Simulation summary

Within r2SCAN+rVV10 with HSE06 band edges, a cubic GaSb(100)/hexagonal SrCuAs(10-10) heterostructure is found to have a valence-band offset (GaSb minus SrCuAs) of -0.0646 eV and a conduction-band offset (GaSb minus SrCuAs) of 0.0253 eV. a tetragonal KAgO(101)/monoclinic ScAl3N4(010) [wurtzite (11-20)] heterostructure was studied in r2SCAN+rVV10 with HSE06 band edges, where its valence-band offset (KAgO minus ScAl3N4) equals -0.229 eV and its conduction-band offset (KAgO minus ScAl3N4) equals -2.31 eV. Within r2SCAN+rVV10 with HSE06 band edges, a trigonal SiO2(01-11)/cubic CdS(110) heterostructure is found to have a valence-band offset (SiO2 minus CdS) of -2.22 eV and a conduction-band offset (SiO2 minus CdS) of 3.53 eV. a cubic BaTe(100)/rhombohedral RbLaO2(10-11) heterostructure, fit 2 was studied in r2SCAN+rVV10 with HSE06 band edges, where its valence-band offset (BaTe minus RbLaO2) equals 1.65 eV and its conduction-band offset (BaTe minus RbLaO2) equals -1.06 eV. Within r2SCAN+rVV10 with HSE06 band edges, Fm-3m CaF2(110) on P4/nmm PrOI(001) (remark: 4f levels left out) is found to have a valence-band offset (CaF2 minus PrOI) of -2.23 eV and a conduction-band offset (CaF2 minus PrOI) of 2.94 eV. a trigonal Hf2N2S(01-11)/rhombohedral CsGeI3(11-20) heterostructure was studied in r2SCAN+rVV10 with HSE06 band edges, where its valence-band offset (Hf2N2S minus CsGeI3) equals 0.0256 eV and its conduction-band offset (Hf2N2S minus CsGeI3) equals 0.707 eV. Within r2SCAN+rVV10 with HSE06 band edges, a cubic GaAs(110)/cubic Si(100) heterostructure, fit 4 is found to have a valence-band offset (GaAs minus Si) of -0.136 eV and a conduction-band offset (GaAs minus Si) of 0.0543 eV. Measurements on the interface of Si with GaAs find a valence band offset of 0.05 eV (Si's edge is the higher, photoemission) and a conduction band offset of 0.19 eV (in size, (110) face, amorphous Si on GaAs(110), photoemission). an orthorhombic CaTiO3(001)/orthorhombic GdAlO3(001) heterostructure, fit 3 was studied in r2SCAN+rVV10 with HSE06 band edges (remark: 4f levels left out), where its valence-band offset (CaTiO3 minus GdAlO3) equals -0.174 eV and its conduction-band offset (CaTiO3 minus GdAlO3) equals -3.08 eV. Within r2SCAN+rVV10 with HSE06 band edges, a cubic CdS(100)/cubic PbS(100) heterostructure is found to have a valence-band offset (CdS minus PbS) of -1.46 eV and a conduction-band offset (CdS minus PbS) of 0.203 eV. Within r2SCAN+rVV10 with HSE06 band edges, an orthorhombic CaTiO3(100)/monoclinic InNbO4(110) heterostructure is found to have a valence-band offset (CaTiO3 minus InNbO4) of 0.00477 eV and a conduction-band offset (CaTiO3 minus InNbO4) of -0.938 eV. Within r2SCAN+rVV10 with HSE06 band edges, a cubic ZnS(111)B/GaSe(0001) [P6_3/mmc] heterostructure, fit 2 is found to have a valence-band offset (ZnS minus GaSe) of 0.00941 eV and a conduction-band offset (ZnS minus GaSe) of 1.62 eV. Within r2SCAN+rVV10 with HSE06 band edges, P63mc ZnO(10-10) on R-3c Ga2O3(01-12), fit 2 is found to have a valence-band offset (ZnO minus Ga2O3) of 1.26 eV and a conduction-band offset (ZnO minus Ga2O3) of -0.851 eV. Within r2SCAN+rVV10 with HSE06 band edges, a cubic RbF(100)/orthorhombic RbO(001) heterostructure is found to have a valence-band offset (RbF minus RbO) of -5.84 eV and a conduction-band offset (RbF minus RbO) of -1.60 eV. Within r2SCAN+rVV10 with HSE06 band edges, a tetragonal SnO2(100)/monoclinic Te2O5(001) heterostructure is found to have a valence-band offset (SnO2 minus Te2O5) of -0.0814 eV and a conduction-band offset (SnO2 minus Te2O5) of -0.563 eV. Within r2SCAN+rVV10 with HSE06 band edges, an orthorhombic BeSiN2(100)/monoclinic Ga2O3(100) heterostructure is found to have a valence-band offset (BeSiN2 minus Ga2O3) of 1.32 eV and a conduction-band offset (BeSiN2 minus Ga2O3) of 3.66 eV. a trigonal MgI2(0001)/hexagonal Sc2O2S(0001) heterostructure was studied in r2SCAN+rVV10 with HSE06 band edges, where its valence-band offset (MgI2 minus Sc2O2S) equals -0.778 eV and its conduction-band offset (MgI2 minus Sc2O2S) equals 0.118 eV. Within r2SCAN+rVV10 with HSE06 band edges, a tetragonal KAlF4(001)/tetragonal RbAlF4(001) heterostructure is found to have a valence-band offset (KAlF4 minus RbAlF4) of 0.104 eV and a conduction-band offset (KAlF4 minus RbAlF4) of 0.143 eV. Within r2SCAN+rVV10 with HSE06 band edges, a cubic InSb(110)/cubic YPtSb(110) heterostructure, fit 2 is found to have a valence-band offset (InSb minus YPtSb) of -0.582 eV and a conduction-band offset (InSb minus YPtSb) of -1.14 eV. Within r2SCAN+rVV10 with HSE06 band edges, Fm-3m LiH(100) on I4mm BaSrTi2O6(110) [perovskite (100)] is found to have a valence-band offset (LiH minus BaSrTi2O6) of 1.92 eV and a conduction-band offset (LiH minus BaSrTi2O6) of 2.58 eV. Within r2SCAN+rVV10 with HSE06 band edges, P-3m1 MgCl2(0001) on Fm-3m Na2S(111) is found to have a valence-band offset (MgCl2 minus Na2S) of -4.37 eV and a conduction-band offset (MgCl2 minus Na2S) of -0.950 eV. Within r2SCAN+rVV10 with HSE06 band edges, a TiO2(110) [P4_2/mnm]/triclinic In4Sn3O12(01-1) heterostructure is found to have a valence-band offset (TiO2 minus In4Sn3O12) of 0.162 eV and a conduction-band offset (TiO2 minus In4Sn3O12) of 0.756 eV. Within r2SCAN+rVV10 with HSE06 band edges, a trigonal MgCl2(0001)/tetragonal PrOI(001) heterostructure (remark: 4f levels left out) is found to have a valence-band offset (MgCl2 minus PrOI) of -2.21 eV and a conduction-band offset (MgCl2 minus PrOI) of 0.474 eV. Within r2SCAN+rVV10 with HSE06 band edges, a rhombohedral Al2O3(01-12)/hexagonal ZnO(10-10) heterostructure is found to have a valence-band offset (Al2O3 minus ZnO) of -1.74 eV and a conduction-band offset (Al2O3 minus ZnO) of 3.93 eV. Measurements on the interface of ZnO with Al2O3 find a valence band offset of 0 eV (in size, ZnO is Al-doped). a monoclinic Ga2O3(100)/tetragonal CuBSe2(110) heterostructure was studied in r2SCAN+rVV10 with HSE06 band edges, where its valence-band offset (Ga2O3 minus CuBSe2) equals -2.30 eV and its conduction-band offset (Ga2O3 minus CuBSe2) equals -0.479 eV. a cubic NaCl(100)/rhombohedral Ba3V2O8(01-12) heterostructure was studied in r2SCAN+rVV10 with HSE06 band edges, where its valence-band offset (NaCl minus Ba3V2O8) equals -0.0432 eV and its conduction-band offset (NaCl minus Ba3V2O8) equals 1.30 eV. Within r2SCAN+rVV10 with HSE06 band edges, a monoclinic Ga2O3(100)/cubic BeTe(110) heterostructure is found to have a valence-band offset (Ga2O3 minus BeTe) of -3.36 eV and a conduction-band offset (Ga2O3 minus BeTe) of -1.58 eV. Within r2SCAN+rVV10 with HSE06 band edges, Fm-3m NaBr(100) on I4/mcm KN3(112), fit 2 is found to have a valence-band offset (NaBr minus KN3) of -0.640 eV and a conduction-band offset (NaBr minus KN3) of -0.822 eV. F-43m CuBr(110) on I-42d CdSiAs2(110) was studied in r2SCAN+rVV10 with HSE06 band edges, where its valence-band offset (CuBr minus CdSiAs2) equals -0.414 eV and its conduction-band offset (CuBr minus CdSiAs2) equals 0.320 eV. a tetragonal RbN3(100)/rhombohedral SnSb2Te4(0001) heterostructure was studied in r2SCAN+rVV10 with HSE06 band edges, where its valence-band offset (RbN3 minus SnSb2Te4) equals -1.45 eV and its conduction-band offset (RbN3 minus SnSb2Te4) equals 3.90 eV. Within r2SCAN+rVV10 with HSE06 band edges, a cubic SrSe(100)/cubic SrS(100) heterostructure is found to have a valence-band offset (SrSe minus SrS) of 0.797 eV and a conduction-band offset (SrSe minus SrS) of 0.321 eV. a cubic CdF2(110)/orthorhombic Si2N2O(110) heterostructure, fit 2 was studied in r2SCAN+rVV10 with HSE06 band edges, where its valence-band offset (CdF2 minus Si2N2O) equals -2.59 eV and its conduction-band offset (CdF2 minus Si2N2O) equals -4.02 eV. Within r2SCAN+rVV10 with HSE06 band edges, I4/mmm Ca4As2O(001) on I4/mmm Ca4Sb2O(001) is found to have a valence-band offset (Ca4As2O minus Ca4Sb2O) of -0.742 eV and a conduction-band offset (Ca4As2O minus Ca4Sb2O) of -0.247 eV.